gallium(III) nitride (GaN), Cd-Cd pair (CdGa–CdGa), net spin 1 μB at charge -1 and 0 μB at charge -2
functional: HSE
remark: the pair isn't bound at some charges; such values missed their lab check
luminescence band width at 0 K for capture of an electron by the defect with charge -1: 0.36 eV
luminescence band width at 0 K for capture of a hole by the defect with charge -2: 0.33 eV

diamond cubic Si in Fd-3m, Au on Si's site next to S on Si's site, net spin 2 μB at charge +1 and 1 μB at charge 0
functional: DD-r2SCAN
remark: the spin is unsure; such values missed their lab check
luminescence band width at 0 K for capture of an electron by the defect with charge +1: 0.11 eV
luminescence band width at 0 K for capture of a hole by the defect with charge 0: 0.12 eV

aluminum nitride (AlN), Si-vacancy pair (SiAl–VAl), net spin 2 μB at charge 0 and 1 μB at charge -1
functional: r²SCAN
remark: such values missed their lab check
luminescence band width at 0 K for capture of an electron by the defect with charge 0: 0.44 eV
luminescence band width at 0 K for capture of a hole by the defect with charge -1: 0.47 eV

4H-silicon carbide in P6₃mc, F-vacancy pair (FC–VC), on the hexagonal site of C and the quasi-cubic site of C, net spin 0 μB at charge +1 and 1 μB at charge 0, in a metastable form at charge 0
functional: r²SCAN
remark: it has rearranged away from the named sites; such values missed their lab check
luminescence band width at 0 K for capture of a hole by the defect with charge 0: 0.38 eV

α-Al2O3 in R-3c, Y on Al's site next to a vacancy of O, net spin 1 μB at charge +1 and 0 μB at charge 0
functional: HISS
remark: such values missed their lab check
luminescence band width at 0 K for capture of an electron by the defect with charge +1: 0.76 eV
luminescence band width at 0 K for capture of a hole by the defect with charge 0: 0.79 eV